DFT results

Crystal & Space group & Case & Method & Remark & γ_surf [J m-2] & lab value \\
\hline
Mn2SSe & P3m1 & (11-20) surface, 4.0 Å film & vdW-DF2 & not the ground state; doubtful: it includes the strain energy of another functional's geometry & 0.5 & - \\
Rb2CaHfSe4(010) surface & C2/m & 6.1 Å film & PET-MAD-S 1.6 (machine-learned potential) & - & 0.6 & - \\
LuNi2B2C & I4/mmm & (100) surface, 5.1 Å film & DFT (LDA) & - & 2.8 & - \\
rutile-type ZrO2 & P42/mnm & (100) surface, 9.8 Å film & SevenNet-l3i5 (machine-learned potential) & - & 1.1 & ZrO2 (monoclinic, P21/c): mean surface energy = 1.9 J/m² (surface enthalpy, derived from calorimetric data) \\
gallium(III) sulfide (Ga2S3) & R-3c & (11-20) facet, 12.4 Å film & PW91 & doubtful: it includes the strain energy of another functional's geometry & 0.2 & - \\
tin dioxide (SnO2) & P3221 & (0001) facet, 10.4 Å film & DFT-PBE & doubtful: it includes the strain energy of another functional's geometry & 0.7 & - \\
Li2ClI & R-3m & (11-20) surface, 8.0 Å film & RPBE & - & 0.1 & - \\
zinc germanium nitride (ZnGeN2) & P3m1 & (11-20) facet, 7.9 Å film & SevenNet-l3i5 (machine-learned potential) & - & 1.1 & - \\
titanium dioxide-B(100) surface & - & 11.5 Å film & DFT-r2SCAN & - & 0.9 & TiO2 (rutile, P42/mnm): mean surface energy = 2.2 J/m² (anhydrous surface) \\
wolframite-type scandium niobate(001) surface & P2/c & 10.1 Å film & DFT-PBEsol & - & 1.3 & - \\
Ti2N & R-3m & (11-20) surface, 6.0 Å film & DFT-PBEsol & - & 3.0 & - \\
TiVN2(110) surface & P4/mmm & 4.1 Å film & PET-OMat-S (machine-learned potential) & - & 0.9 & - \\
hafnium oxide (HfO2) & Pca21 & (100) facet, 7.8 Å film & DFT-PBE & doubtful: it includes the strain energy of another functional's geometry & 1.3 & - \\
ordered Mg0.2Zn0.8S0.8Se0.2(11-20) surface & R3m & 3.9 Å film & DFT-PBE & - & 0.3 & - \\
MnP-type nickel monosilicide(100) surface & Pnma & 5.1 Å film & DFT-PBEsol & - & 2.4 & - \\
PtSn4(110) surface & Ccce & 5.6 Å film & DFT-r2SCAN & doubtful: it includes the strain energy of another functional's geometry & 0.5 & - \\
ordered Sc0.75In0.25N(110) surface & P4/mmm & 11.4 Å film & DFT-PBE & - & 1.0 & - \\
C2Si(11-20) surface & P3m1 & 5.9 Å film & SCAN & doubtful: it includes the strain energy of another functional's geometry & 1.6 & - \\
MnCoP(010) surface & Pnma & 5.1 Å film & MACE-MPA-0 (machine-learned potential) & - & 1.9 & - \\
bct indium(110) surface & - & 4.9 Å film & DFT-r2SCAN & - & 0.5 & In (I4/mmm): mean surface energy = 0.63 J/m² (generally measured just below the melting point) \\
ZrWC & P3m1 & (11-20) surface, 4.7 Å film & DFT-r2SCAN & doubtful: it includes the strain energy of another functional's geometry & 2.7 & - \\
Fe3CoPdNi & Amm2 & (010) surface, 5.3 Å film & EAM (force field) & - & 1.7 & - \\
WC-type molybdenum mononitride(11-20) surface & P-6m2 & 12.8 Å film & MACE-MPA-0 (machine-learned potential) & - & 2.0 & - \\
TaVN2(11-20) surface & P-6m2 & 5.7 Å film & DFT-PBEsol & - & 3.3 & - \\
GaAl2AsSb2 & P3m1 & (11-20) surface, 6.4 Å film & DFT-PBE & - & 0.5 & - \\
InAlN2 & P3m1 & (11-20) surface, 6.6 Å film & DFT-PBEsol & - & 1.5 & - \\
epsilon-Ag3Sn(100) surface & - & 7.2 Å film & MACE-MPA-0 (machine-learned potential) & - & 0.6 & - \\
TaGe2 & P6222 & (0001) surface, 9.0 Å film & DFT-r2SCAN & doubtful: it includes the strain energy of another functional's geometry & 1.9 & - \\
WPtPd(100) surface & Imm2 & 5.5 Å film & DFT-PBE & doubtful: it includes the strain energy of another functional's geometry & 2.1 & - \\
CuIn4(110) surface & Ccce & 8.2 Å film & DFT-PBEsol & - & 0.7 & - \\
CoAl & P-6m2 & (11-20) surface, 5.4 Å film & MEAM (force field) & - & 2.0 & - \\
alpha-tungsten(111) surface & - & 14.6 Å film & DFT-PBEsol & - & 3.8 & W (Im-3m): mean surface energy = 2.8 J/m² (crystal-vapor) \\